| crystal | symmetry | system | measured | method | remark | E_vac − E_CBM [eV] |
|---|---|---|---|---|---|---|
| monoclinic HgCdMgTe3 | Cm, #8 | (010)-oriented surface, 4.6 Å film | - | SCAN+rVV10 | - | 3.47 |
| orthorhombic GaIn2Sc2N5 | Immm, #71 | (010)-oriented surface, 9.1 Å film | - | r2SCAN | - | 3.14 |
| trigonal ZrHf2S3Se3 | P31m, #157 | two-dimensional (2D) nanosheet, 3 layers | - | rev-vdW-DF2 | doubtful | 5.27 |
| tetragonal Sc2Sr2BaO6 | I4/mmm, #139 | (101)-oriented surface, 4.0 Å film | - | SCAN+rVV10 | - | 1.47 |
| Hf2CN4 | P-3m1 | (10-11) surface, 11.3 Å film | - | rMS-RPBEl | - | 2.53 |
| hexagonal CuMgP | P63mc, #186 | (11-20)-oriented surface, 5.9 Å film | - | r2SCAN | doubtful: the cells may differ in a second way, such as a distortion that only some of them made, so their differences needn't come from the stated change | 3.31 |
| orthorhombic MgCaGe | Pnma, #62 | (100)-oriented surface, 7.4 Å film | - | HSE03+SOC | - | 1.98 |
| tetragonal BaGeP2 | I-42d, #122 | (110)-oriented surface, 10.2 Å film | - | PBEsol | - | 3.12 |
| tungsten dichloride dioxide | - | sulfur replacing chlorine in a sheet, 12.5% S | - | PBEsol | doubtful | 6.65 |
| orthorhombic Cd2MgSSe2 | Cmc21, #36 | (010)-oriented surface, 7.3 Å film | - | PBEsol+D3 | - | 4.14 |
| RhSbS3 | - | tin replacing rhodium in a sheet, 1 in 8 | - | HSE06+SOC | doubtful: the cells may be in different spin or electronic states, so their differences needn't come from the stated change | 4.94 |
| zircon-type ScVO4 | I41/amd | (110) surface, 9.6 Å film | - | r²SCAN+D3(BJ)-ATM | - | 5.10 |
| cubic FeLiCs2Cl6 | Fm-3m, #225 | (110)-oriented surface, 10.6 Å film | - | r2SCAN | not the ground state | 5.91 |
| tetragonal Zr2N2O | I4/mmm, #139 | (101)-oriented surface, 11.3 Å film | - | r2SCAN | - | 2.67 |
| rocksalt potassium bromide | Fm-3m, #225 | (001)-oriented surface, 16.4 Å film | KBr (Fm-3m): electron affinity = 0.8 eV | PBEsol | - | 1.64 |
| ZnMg2O3 | - | film, in (001) orientation,, about 13 Å thick ({100} on the underlying cubic axes), with Cd for the outermost Zn | - | HLE17 | - | 2.77 |
| monoclinic NdH2O2Cl | P21/m, #11 | (010)-oriented surface, 3.8 Å film | - | PBEsol | - | 4.03 |
| monoclinic rubidium superoxide | C2/c, #15 | (010)-oriented surface, 4.5 Å film | - | HSE06 | doubtful | 3.42 |
| trigonal NaGeBiTe3 | P3m1, #156 | (11-20)-oriented surface, 10.8 Å film | - | HISS | - | 3.89 |
| rhombohedral SnGa2I6 | R3, #146 | two-dimensional (2D) nanosheet, 1 layer | - | LDA | - | 4.03 |
| rhombohedral scandium(III) telluride | R-3, #148 | (11-20)-oriented surface, 10.6 Å film | - | LDA | - | 5.11 |
| orthorhombic GeSi2 | Pmna, #53 | (001)-oriented surface, 8.3 Å film, hydrogen-capped | - | PBEsol | - | 3.70 |
| rhombohedral SnPbPo2 | R-3m, #166 | (10-10)-oriented surface, 8.0 Å film | - | r2SCAN | - | 4.01 |
| anti-K2NiF4-type K4OBr2 | - | (100)-oriented surface, 12.8 Å film | - | PBEsol+D3 | - | 1.14 |